crystal	space group	system	theory	remark	result
orthorhombic HfO2 (hafnium oxide)	#29	Ti–C defect pair (Ti_{Hf}–C_{O}), most stable configuration of each charge state	DFT-HSE06	its two charges lie on unlike sites or axes; not checked against measurements	transition level (2+/2-) above Ev 3.33 eV; shift per unit pressure of the (+2/-2) defect level measured from the valence band edge, ET − EV 7 meV/GPa; pressure coefficient of the depth of the (+2/-2) charge transition level below the conduction band edge 2 meV/GPa
tetragonal zirconia	-	substitutional P impurity at the O site	r2SCAN with HSE06 band edges	an unsure finite-size correction; the host's gap may be too narrow; this method missed its lab check	transition level (7+/+) above Ev 3.60 eV; transition level (7+/+) below Ec 2.11 eV
4H-silicon carbide	-	substitutional Hg impurity at the Si site, Si(h) site, total magnetization 1 μ_B (q = -1) and 0 μ_B (q = -2)	DFT-r2SCAN	this method missed its lab check	double acceptor level (-/2-) above Ev 1.28 eV; double acceptor level (-/2-) below Ec 1.32 eV
beta-silicon nitride	-	substitutional Pt impurity at the Si site, spin state with total moment 0 μB for defect charge 0 and 1 μB for defect charge -1	DFT-HSE06	-	acceptor level (0/-) above Ev 2.06 eV; acceptor level (0/-) below Ec 3.71 eV
Ge_Mo in free-standing monolayer 2H-MoSe2	-	-	r2SCAN+rVV10	such values missed their lab check	double acceptor level (-/2-) above Ev 1.66 eV; double acceptor level (-/2-) below Ec -0.09 eV; vacuum-referenced (-1/-2) charge transition level -3.92 eV
oxygen interstitial (O_i) in amorphous InGaZnO4	-	at a site where it rests at charge 0 as a peroxide ion, with O bonded to Ga at 1.98 Å, Zn at 2.23 Å, In at 2.25 Å, and O bonded to Ga at 1.97 Å, Zn at 2.43 Å	DFT-r2SCAN	a learned potential made the glass; not checked against measurements, and a related check on crystals missed; one site in one model	transition level (0/2-) above Ev 0.20 eV
α-quartz SiO2	P3221	P on O's site, net spin 1 μB at charge +4 and 0 μB at charge +3, in a metastable form at charge +3	HISS	it has rearranged away from the named sites; one charge is never the lowest (negative U); a lower electronic state was found; an unsure charge correction; this method missed its lab check	transition level (4+/3+) above Ev 3.99 eV; transition level (4+/3+) below Ec 4.98 eV
cubic yttrium oxide	-	Pt interstitial	DD-RSH-CAM	a lower state may be missing; spin-orbit coupling matters here, and is left out; less sure for a partly filled d or f shell; the carriers may be the host's own; a charge may not be stable; the host's gap may be too wide; this method missed its lab check	triple acceptor level (2-/3-) above Ev 6.68 eV; triple acceptor level (2-/3-) below Ec 0.40 eV
free-standing 1T-ZrSe2 monolayer with Te at the Se site	-	-	r2SCAN+rVV10 with spin–orbit coupling	such values missed their lab check	transition level (2+/0) above Ev -0.56 eV; transition level (2+/0) below Ec 1.25 eV; vacuum-referenced (+2/0) charge transition level -6.40 eV
In on B's site beside a vacancy of N in free-standing monolayer h-BN	-	-	rev-vdW-DF2	such values missed their lab check	donor level (+/0) above Ev 0.88 eV; vacuum-referenced (+1/0) charge transition level -5.09 eV; acceptor level (0/-) above Ev 2.51 eV; vacuum-referenced (0/-1) charge transition level -3.46 eV
bixbyite indium oxide	-	substitutional Ni impurity at the In site, most stable configuration of each charge state	DFT-HSE06	not checked against measurements	donor level (+/0) above Ev 1.07 eV; shift per unit pressure of the (+1/0) defect level measured from the valence band edge, ET − EV 18 meV/GPa; pressure coefficient of the depth of the (+1/0) charge transition level below the conduction band edge 19 meV/GPa
adatom of H on free-standing puckered monolayer GeS	-	-	DFT-HSE06	one charge is never the lowest in HSE06 (negative U); such values missed their lab check	donor level (+/0) above Ev 1.67 eV; donor level (+/0) below Ec 0.79 eV; vacuum-referenced (+1/0) charge transition level -3.92 eV; acceptor level (0/-) above Ev 1.20 eV; acceptor level (0/-) below Ec 1.26 eV; vacuum-referenced (0/-1) charge transition level -4.39 eV
GaN (gallium nitride)	-	substitutional P impurity at the N site, spin state with total moment 1 μB for defect charge +1 and 0 μB for defect charge 0	HISS	this method missed its lab check	donor level (+/0) above Ev 0.35 eV; donor level (+/0) below Ec 3.71 eV
free-standing puckered monolayer SnSe with two neighboring selenium vacancies in the same atomic plane	-	-	DFT-HSE06	an unsure charge correction; a charge is only barely stable; such values missed their lab check	double donor level (2+/+) above Ev 0.42 eV; double donor level (2+/+) below Ec 1.18 eV; vacuum-referenced (+2/+1) charge transition level -4.35 eV
hafnium vacancy in free-standing single-layer 1T-HfSe2	-	-	rev-vdW-DF2	a carrier spreads over the cell; one charge is never the lowest in HSE06 (negative U); such values missed their lab check	acceptor level (0/-) above Ev 0.49 eV; acceptor level (0/-) below Ec 0.08 eV; vacuum-referenced (0/-1) charge transition level -5.21 eV; double acceptor level (-/2-) above Ev 0.49 eV; double acceptor level (-/2-) below Ec 0.08 eV; vacuum-referenced (-1/-2) charge transition level -5.20 eV
AlN (aluminum nitride)	-	substitutional Si impurity at the N site, spin state with total moment 3 μB for defect charge +2 and 2 μB for defect charge +1	DD-r2SCAN	the spin is unsure	double donor level (2+/+) above Ev 2.13 eV; double donor level (2+/+) below Ec 4.51 eV
O2-for-S substitution in a free-standing octahedral (1T) ZrS2 monolayer	-	-	r2SCAN+rVV10	the carrier is lower when delocalised; the same atoms are lower as another defect; one charge is never the lowest in HSE06 (negative U); such values missed their lab check	double donor level (2+/+) above Ev -0.08 eV; double donor level (2+/+) below Ec 1.61 eV; vacuum-referenced (+2/+1) charge transition level -6.88 eV; donor level (+/0) above Ev -0.47 eV; donor level (+/0) below Ec 2.01 eV; vacuum-referenced (+1/0) charge transition level -7.27 eV
Ge (germanium)	-	H–C defect pair (H_{i}–C_{Ge}), overall spin moment 1 μB when the defect charge is 0, 0 μB when it is -1, metastable arrangement when it is -1	DD-r2SCAN	-	acceptor level (0/-) above Ev 0.54 eV; acceptor level (0/-) below Ec 0.16 eV
α-TeO2	P41212	interstitial Cl	DD-RSH-CAM	a lower state may be missing; the host's gap may be too wide; this method missed its lab check	transition level (+/-) above Ev 1.71 eV; transition level (+/-) below Ec 3.22 eV
rhombohedral germanium telluride	-	substitutional Nb impurity at the Ge site	r2SCAN+rVV10 with HSE06 band edges	spin-orbit coupling matters here, and is left out; less sure for a partly filled d or f shell; a charge may not be stable; this method missed its lab check	double donor level (2+/+) above Ev 0.05 eV; double donor level (2+/+) below Ec 0.67 eV; donor level (+/0) above Ev 0.22 eV; donor level (+/0) below Ec 0.50 eV
triclinic ordered Hf0.5Zr0.5O2	#2	substitutional Sb impurity at the Hf site, atomically ordered alloy	DD-RSH-CAM	this method missed its lab check	transition level (+/-) above Ev 3.92 eV; transition level (+/-) below Ec 2.60 eV
sphalerite (zinc sulfide)	-	substitutional Sn impurity at the Zn site, spin state with total moment 0 μB for defect charge +2 and 1 μB for defect charge +1	HISS	this method missed its lab check	double donor level (2+/+) above Ev 2.04 eV; double donor level (2+/+) below Ec 1.89 eV
Pd on S's site in free-standing monolayer 2H-WS2	-	-	rev-vdW-DF2	such values missed their lab check	acceptor level (0/-) above Ev 2.02 eV; acceptor level (0/-) below Ec -0.16 eV; vacuum-referenced (0/-1) charge transition level -3.91 eV
cuprite cuprous oxide	-	substitutional B impurity at the O site	G0W0 from r2SCAN + r2SCAN relaxation energies	spin-orbit coupling matters here, and is left out; the carriers probably lie mostly on the host's atoms; not converged with the cell's size; not checked against measurements	donor level (+/0) above Ev 0.59 eV
hexagonal germanium dioxide	-	substitutional Al impurity at the Ge site, most stable configuration of each charge state	DFT-HSE06	not checked against measurements	acceptor level (0/-) above Ev 1.46 eV; shift per unit pressure of the (0/-1) defect level measured from the valence band edge, ET − EV 3 meV/GPa; pressure coefficient of the depth of the (0/-1) charge transition level below the conduction band edge 53 meV/GPa
Co on Se's site in free-standing monolayer 2H-WSe2	-	-	DFT-HSE06	such values missed their lab check	donor level (+/0) above Ev 0.55 eV; donor level (+/0) below Ec 1.53 eV; vacuum-referenced (+1/0) charge transition level -4.92 eV; acceptor level (0/-) above Ev 1.73 eV; acceptor level (0/-) below Ec 0.35 eV; vacuum-referenced (0/-1) charge transition level -3.75 eV
ZnO (zinc oxide)	-	substitutional Zr impurity at the Zn site	HSE06 + a hydrogenic model with r2SCAN's band mass	less sure for a partly filled d or f shell; the host's gap may be too narrow	double donor level (2+/+) above Ev 2.41 eV; double donor level (2+/+) below Ec 0.13 eV; donor level (+/0) above Ev 2.51 eV; donor level (+/0) below Ec 0.03 eV
monoclinic ordered Sc0.125Al0.875N	#8	substitutional Mo impurity at the Sc site, atomically ordered alloy	G0W0 from r2SCAN + r2SCAN relaxation energies	less sure for a partly filled d or f shell; an unsure finite-size correction; the host's gap may be too narrow; not converged with the cell's size; not checked against measurements	triple donor level (3+/2+) above Ev 1.57 eV
rutile titanium dioxide	-	substitutional Ag impurity at the Ti site, overall spin moment 1 μB when the defect charge is 0, 0 μB when it is -1, metastable arrangement when it is 0	DFT-HSE06	the spin is unsure; depends on the cell's size	acceptor level (0/-) above Ev 0.77 eV; acceptor level (0/-) below Ec 2.65 eV
rhombohedral perovskite lanthanum aluminate	-	substitutional Ru impurity at the Al site	r2SCAN with HSE06 band edges	not converged with the cell's size; less sure for a partly filled d or f shell; r2SCAN misplaces the host's 4f levels; the carriers may be the host's own; a charge may not be stable; the host's gap may be too narrow	triple donor level (3+/2+) above Ev 0.39 eV; triple donor level (3+/2+) below Ec 4.93 eV
3R-molybdenum disulfide	-	substitutional Cl impurity at the S site, Wyckoff 3a site, 3-fold coordinated by Mo, mean neighbour distance 2.40 Å	r2SCAN+rVV10 with HSE06 band edges	a charge may not be stable; this method missed its lab check	acceptor level (0/-) above Ev 1.40 eV; acceptor level (0/-) below Ec 0.03 eV
cubic ordered In0.75Al0.25As	#215	Si interstitial, atomically ordered alloy	DFT-HSE06	a charge may not be stable; a lower state may be missing; the guest may have taken a host atom's site; spin-orbit coupling matters here, and is left out; this method missed its lab check	transition level (4+/2+) above Ev 0.20 eV; transition level (4+/2+) below Ec 0.84 eV